DFT results

[optB88-vdW//r2SCAN+rVV10] bare ruthenium(0001), reaction C5H9O2* → C4H9* + CO2 at a full inhibitor layer of pivalic acid (bound by tBuCOOH → C5H9O2* + ½ H2; 3.8 per nm²), surface cell area 1.57 nm² (remark: r2SCAN+rVV10 missed its lab check on layers' densities and losses; a higher saddle may lie on the way; other bonds change too): activation barrier = 1.73 eV
[ωB97M-V//r2SCAN+rVV10] NH₂/NH-terminated amorphous Si₃N₄ (4.3 NH₂/nm², 4.3 NH/nm²), reaction BuCCH → C6H9* + H* (by C-H scission, opening one of the surface's Si-N bonds; BuCCH = 1-hexyne), surface cell area 1.16 nm² (remark: r2SCAN+rVV10 missed its lab check on barriers; its edge-sharing tetrahedra may be unusually reactive; one patch of a glass that a learned potential made; the slab has a lower form): activation barrier (from the adsorbed state) = 1.62 eV, transition-state energy (relative to the separated reactants) = 0.79 eV
[ωB97M-V//r2SCAN+rVV10 with a CCSD(T) cluster correction] hydroxylated α-cristobalite SiO₂(101) with 4.9 single silanols per nm², etch step (*CH2)(*O)2SiF + HCl(g) → (*O)2SiClF + *CH3 (HCl breaking the Si-C back bond; CH2 in place of one of the site's O neighbours), 1.63 nm² supercell (remark: r2SCAN+rVV10 missed its lab check on barriers): activation barrier (from the adsorbed state) = 2.60 eV, transition-state energy (relative to the separated reactants) = 2.17 eV, reverse barrier = 1.93 eV
[HSE06-D3(BJ)//r2SCAN+rVV10 with a ωB97M-V cluster correction] H-ended Si(111), one H bonded to each top-layer Si atom, reaction Si-H* + Hf(NEtMe)4 → Si-Hf(NEtMe)3* + HNEtMe (ligand exchange on a hydrogen-ended surface), 1.15 nm² supercell (remark: not checked against measurements; crowded by its periodic images): activation barrier (from the adsorbed state) = 0.84 eV, transition-state energy (relative to the separated reactants) = -0.02 eV, reverse barrier (from the adsorbed products) = 0.44 eV
[RPBE//r2SCAN+rVV10] adsorbate-free IrO₂(110), etch step CH3F(g) → CH3 (on 1 O) + F (on 1 Ir) (CH3F breaking its C-F bond), 1.20 nm² supercell (remark: not checked against measurements; a lower path may exist; a structure isn't fully relaxed): activation barrier (from the adsorbed state) = 1.27 eV, transition-state energy (relative to the separated reactants) = 1.03 eV, reverse barrier = 2.51 eV
[r2SCAN+rVV10] clean (100) surface of TiN, reaction Ru(dmbd)(CO)3 → Ru(dmbd)(CO)2* + CO* (Ru(dmbd)(CO)3 = tricarbonyl(2,3-dimethylbutadiene)ruthenium) at a full inhibitor layer of butylphosphonic acid (bound by BuPO3H2 → PC4H10O3* + ½ H2; 5.6 per nm²), less one molecule per cell,, surface cell area 1.78 nm² (remark: not checked against measurements; from a constrained structure, not a true saddle; its electronic state is in doubt): activation barrier (from the adsorbed state) = 4.53 eV
[rev-vdW-DF2//r2SCAN+rVV10] Si₀.₅Ge₀.₅(100)-(2×1) slab with every dimer atom bonded to a single Cl, etch step (*Si)GeCl3 + *Si-Cl → *Si-*Si + GeCl4(g), where the two that stay were already bonded before the step (GeCl4 leaving, with a neighbour's Cl; once the site has reacted with 2 Cl2), site with one Ge atom initially bonded to three Cl (2.17, 2.17, 2.17 Å) and one Si (2.52 Å), 1.22 nm² surface cell (remark: r2SCAN+rVV10 missed its lab check on barriers; a lower path may exist; includes the strain of a crowded layer; one random arrangement of the alloy): activation barrier = 0.27 eV, reverse barrier (from the adsorbed products) = 0.40 eV, overall barrier (largest rise from any state to a later one, desorption included) = 0.34 eV
[optB88-vdW//r2SCAN+rVV10] bare W(110), reaction Mo(PhEt)2 → C16H19Mo* + H* (by C-H scission; Mo(PhEt)2 = bis(ethylbenzene)molybdenum) at a full inhibitor layer of 3-hexyne (bound by hexyne → C6H9* + ½ H2; 3.4 per nm²), 1.48 nm² cell (remark: not checked against measurements): activation barrier (from the adsorbed state) = 2.21 eV
[HSE06-D3(BJ)//r2SCAN+rVV10] OH-terminated amorphous Al₂O₃ (7.2 OH nm⁻²), reaction Mo(C6H6)2 → Mo(C6H6)* + C6H6 at a full inhibitor layer of acetylacetone (enol) (bound by Hacac + OH* → C5H7O2* + H2O; 3.6 per nm²), less one molecule per cell,, surface cell area 1.11 nm² (remark: not checked against measurements; a lower path may exist; from a constrained structure, not a true saddle; one patch of a glass that a learned potential made; the constraint may raise the top; the slab has a lower form; the true top may be higher): activation barrier (from the adsorbed state) = 2.67 eV
[r2SCAN+rVV10] AlN(10-10), with one NH2 on each top Al and one H on each top N, reaction N-AlMe(OiPr)* + NH2 → N-Al(OiPr)(CH2)* + NH3 (hydrogen abstraction by a radical; following N-H* + AlMe2(OiPr) → N-AlMe(OiPr)* + CH4; the grafted Al is bonded to one N and one NH2 of the surface), 0.93 nm² cell (remark: not checked against measurements): activation barrier (from the adsorbed state) = 0.16 eV, transition-state energy (relative to the separated reactants) = -0.06 eV, reverse barrier (from the adsorbed products) = 0.65 eV, overall barrier (largest rise from any state to a later one, desorption included) = 0.25 eV
[optB88-vdW//r2SCAN+rVV10] Cu₂O(100) with bridging OH at an areal density of 5.6/nm², standing in for copper's native oxide, reaction Ru(tmm)(CO)3 → C7H5O3Ru* + H* (by C-H scission; Ru(tmm)(CO)3 = tricarbonyl(trimethylenemethane)ruthenium), surface cell area 1.43 nm² (remark: r2SCAN+rVV10 missed its lab check on barriers; a lower path may exist): activation barrier (from the adsorbed state) = 1.59 eV, transition-state energy (relative to the separated reactants) = 0.85 eV
[rev-vdW-DF2//r2SCAN+rVV10] (0001)-oriented 4H-SiC whose topmost Si atoms each carry one chemisorbed H, reaction Si-H* + SiMe3(NMe2) → Si-NMe2* + SiHMe3 (SiMe3(NMe2) = (dimethylamino)trimethylsilane), surface cell area 0.98 nm² (remark: r2SCAN+rVV10 missed its lab check on barriers; on the hexagonally stacked one of this polytype's two terraces): activation barrier (from the adsorbed state) = 3.32 eV, transition-state energy (relative to the separated reactants) = 2.90 eV